We ran r²SCAN on the (V$_\text{Si}$–Sn$_\text{Si}$) defect complex in alpha-quartz silica (net magnetization 0 μB (q = -2), 1 μB (q = -3)) (remark: the same atoms are lower as another defect; a lower electronic state was found; it has rearranged away from the named sites; one charge is never the lowest (negative U); an unsure charge correction; one vibration describes it poorly; from an extrapolated curve; such barriers missed their lab check, and real ones can be far lower) and found that its Marcus-theory energy barrier to electron capture, initial charge -2 is 0.62 eV. We ran HSE on C on O's site in HfZrO4 (space group Pc) (on the O site with 1 Hf + 2 Zr neighbours at a mean 2.11 Å, net spin 0 μB at charge 0 and 1 μB at charge -1, in a metastable form at charge -1) (remark: one charge is never the lowest (negative U); a lower electronic state was found; other motions may carry the capture; one vibration describes it poorly; the host also self-traps holes; from an extrapolated curve; such barriers missed their lab check, and real ones can be far lower) and found that its Marcus hole-capture barrier, q = -1 is 0.10 eV. We ran HISS on the (V$_\text{O}$–W$_\text{Hf}$) defect complex in m-hafnia (on O bonded to 3 Hf at 2.08 Å on average, magnetization 3 μB per cell at charge -1 and 2 μB per cell at charge -2) (remark: the spin is unsure; the carrier changes its orbital on the way; such barriers missed their lab check, and real ones can be far lower) and found that its Marcus-theory energy barrier to electron capture, initial charge -1 is 0.01 eV. When the (Sn$_\text{Si}$–N$_\text{Si}$) defect complex in silicon (net magnetization 0 μB (q = +1), 1 μB (q = 0)) is calculated with HISS (remark: other motions may carry the capture; the carrier moves to other atoms on the way, and a lower barrier may exist; such barriers missed their lab check, and real ones can be far lower), the Marcus-theory energy barrier to electron capture, initial charge +1 is 0.04 eV.